{"formula": "luzonite AlGa₃As₄", "case": "W interstitial (Wᵢ), atomically ordered alloy", "xc": "DD-RSH-CAM", "minimum W–Ga interatomic distance in charge state +3 [Å]": 2.69, "minimum W–Ga interatomic distance in charge state +2 [Å]": 2.60, "minimum W–Al interatomic distance in charge state +1 [Å]": 2.61, "minimum W–Ga interatomic distance in charge state 0 [Å]": 2.56}